{"formula": "MgPTe3", "sg": "No. 148", "xc": "r2SCAN+rVV10", "K0 [GPa]": 24}
{"formula": "Au2Ag3Pd4", "sg": "No. 12", "xc": "r²SCAN", "Pd 4d partial density of states at the Fermi level per eV per Pd atom": 0.39, "Ag 4d partial density of states at the Fermi level per eV per Ag atom": 0.054, "Au 5d partial density of states at the Fermi level per eV per Au atom": 0.084}
{"formula": "PtRh6Cr2", "sg": "No. 12", "xc": "r²SCAN", "plasma frequency [eV]": 3.14, "root-mean-square Fermi velocity [×10⁵ m/s]": 2.25, "electrical resistivity times electron MFP [×10⁻¹⁶ Ω m²]": 12.4, "minimum plasma energy ħω_p [eV]": 2.83, "ωp,max [eV]": 3.37, "product of bulk resistivity and mean free path (ρ0λ) along the optimal axis [×10⁻¹⁶ Ω m²]": 10.7}
{"formula": "AuAg2Cu", "sg": "No. 139", "xc": "r²SCAN", "reflectance at 450 nm [%]": 55, "reflectance at 550 nm [%]": 74, "reflectance at 633 nm [%]": 90, "reflectance at 650 nm [%]": 92}
{"formula": "C8H5F2N3S", "sg": "No. 14", "xc": "r2SCAN+rVV10", "average volume of carbon atoms by Bader partitioning [Å3]": 9.5, "average volume of hydrogen atoms by Bader partitioning [Å3]": 4.8, "average volume of nitrogen atoms by Bader partitioning [Å3]": 14.5, "average volume of sulfur atoms by Bader partitioning [Å3]": 24.5, "average volume of fluorine atoms by Bader partitioning [Å3]": 14.6}
{"formula": "NiAg2O2", "sg": "No. 12", "xc": "r²SCAN", "Bader partial charge averaged over Ag sites [e]": 0.31, "Bader partial charge averaged over Ni sites [e]": 1.42, "Bader partial charge averaged over O sites [e]": -1.02}
{"formula": "Ga2Ca3Sb4", "sg": "No. 15", "case": "Sb-121 Mossbauer data", "xc": "r2SCAN+rVV10", "average isomer shift relative to InSb [mm/s]": 0.87}
{"formula": "C3H5CuN4S", "sg": "No. 14", "xc": "r2SCAN+rVV10", "effective hole mass for density of states calculations [m_0]": 5.1, "Nv at 300 K [cm^-3]": 2.9e+20, "energy separation ΔE to the next valence band [eV]": 0.00}
{"formula": "BiAu4Pd3", "sg": "No. 71", "xc": "r²SCAN", "⟨ε2^inter⟩ (800–2500 nm)": 40}
{"formula": "HgReTi2", "sg": "No. 123", "xc": "r²SCAN", "Ti 3d electron count per atom (filled states)": 2.9, "occupied Ti 3d band center relative to the Fermi level [eV]": -1.98, "Re 5d electron count per atom (filled states)": 6.1, "occupied Re 5d band center relative to the Fermi level [eV]": -2.52, "Hg 5d electron count per atom (filled states)": 9.8, "occupied Hg 5d band center relative to the Fermi level [eV]": -7.93}
{"formula": "ordered EuI0.5Br1.5", "sg": "No. 186", "xc": "r2SCAN+rVV10", "volume magnetization μ0M [T]": 0.73}
{"formula": "YCa3S4", "sg": "No. 47", "xc": "r²SCAN", "heat of formation [eV atom⁻¹]": -2.40}
{"formula": "Cu3Mn", "sg": "No. 139", "xc": "r²SCAN", "plasma frequency [eV]": 4.56, "root-mean-square Fermi velocity [×10⁵ m/s]": 6.12, "electrical resistivity times electron MFP [×10⁻¹⁶ Ω m²]": 15.2, "minimum plasma energy ħω_p [eV]": 2.74, "ωp,max [eV]": 5.23, "product of bulk resistivity and mean free path (ρ0λ) along the optimal axis [×10⁻¹⁶ Ω m²]": 11.5}
{"formula": "SnGaSe3", "sg": "No. 36", "xc": "r2SCAN+rVV10", "Ga 4s partial density of states at the Fermi level per eV per Ga atom": 0.005, "Ga 4p partial density of states at the Fermi level per eV per Ga atom": 0.034, "Sn 5s partial density of states at the Fermi level per eV per Sn atom": 0.35, "Sn 5p partial density of states at the Fermi level per eV per Sn atom": 0.062, "Se 4p partial density of states at the Fermi level per eV per Se atom": 0.25}
{"formula": "GaTi3N", "sg": "No. 127", "xc": "r²SCAN", "interband contribution to ε2 at 3 eV": 13, "interband contribution to ε2 at 5 eV": 8.0}
{"formula": "Ni2BaAs4", "sg": "No. 70", "xc": "r²SCAN", "abs(CQ) for Ni [MHz]": 6.02, "Ni NQR frequency ν_NQR (highest line) [MHz]": 3.17, "zz component of the As electric-field-gradient tensor in its principal axis system [×10²¹ V/m²]": -18.4, "(Vxx − Vyy)/Vzz at the As site": 0.89, "abs(CQ) for As [MHz]": 138, "As NQR frequency ν_NQR (highest line) [MHz]": 77.7}